We ran DFT-HSE06 on RbKGeSeS₂ (space group No. 12) and found that its theoretical minimum vertical gap between the valence and conduction bands is 3.10 eV and its theoretical band gap including spin-orbit coupling is 2.85 eV.